Computed values

Crystal & Space group & Method & Remark & Formation enthalpy [eV/atom] \\
\hline
GeSbF$_{5}$ & C2/c, monoclinic & vdW-DF3-opt1 & doubtful: it includes the strain energy of another functional's geometry & -2.19 \\
YSI & Pmmn, orthorhombic & r²SCAN+D3(BJ) & - & -2.27 \\
CuNa$_{2}$AsS$_{4}$ & I$\bar{4}$2m, tetragonal & DFT-r2SCAN & - & -0.62 \\
SrAs2SeS3 & P1 & AM05 & doubtful: it includes the strain energy of another functional's geometry & -0.62 \\